Simulation summary

4H-SiC, C<sub>Si</sub>-B<sub>Si</sub> pair, lowest formation energy configuration for each q | r2SCAN meta-GGA (remark: the pair may not be bound; not checked against measurements) | relaxation volume in charge state -1 with the Fermi level at the valence band maximum: -15.8 Å³ | trace of the relaxation volume tensor for q = -1, E<sub>F</sub> at the CBM: -16.1 Å³ | strain derivative of the defect formation energy, dE_f/dε, for biaxial tension in the (001) plane, q = -1, E<sub>F</sub> at the VBM: 448 meV/% | dE_f/dε for uniaxial stress ∥ [100] (ε > 0 in tension, q = -1, E<sub>F</sub> = E<sub>VBM</sub>, min. over orientations): 178 meV/% | max. dE_f/dε over orientations (uniaxial stress ∥ [100], tensile ε > 0, q = -1, E<sub>F</sub> = E<sub>VBM</sub>): 182 meV/%
monoclinic HfO<sub>2</sub>, Cu<sub>i</sub>-In<sub>Hf</sub> pair, lowest formation energy configuration for each q | DD-r2SCAN (remark: not checked against measurements) | relaxation volume in charge state +2 with the Fermi level at the valence band maximum: 8.4 Å³ | trace of the relaxation volume tensor for q = +2, E<sub>F</sub> at the CBM: 10.9 Å³ | strain derivative of the defect formation energy, dE_f/dε, for biaxial tension in the (001) plane, q = +2, E<sub>F</sub> at the VBM: -158 meV/% | dE_f/dε (uniaxial stress ∥ [100], tensile ε > 0, q = +2, E<sub>F</sub> = E<sub>VBM</sub>): -60 meV/%
wurtzite AlN (P63mc), Ge on Al's site next to Sc on Al's site, in its lowest form at each charge | HSE06 hybrid DFT (remark: not checked against measurements) | relaxation volume in charge state -1 with the Fermi level at the valence band maximum: 14.6 Å³ | trace of the relaxation volume tensor for q = -1, E<sub>F</sub> at the CBM: 7.6 Å³ | strain derivative of the defect formation energy, dE_f/dε, for biaxial tension in the (001) plane, q = -1, E<sub>F</sub> at the VBM: -339 meV/% | dE_f/dε for uniaxial stress ∥ [100] (ε > 0 in tension, q = -1, E<sub>F</sub> = E<sub>VBM</sub>, min. over orientations): -134 meV/% | max. dE_f/dε over orientations (uniaxial stress ∥ [100], tensile ε > 0, q = -1, E<sub>F</sub> = E<sub>VBM</sub>): -114 meV/%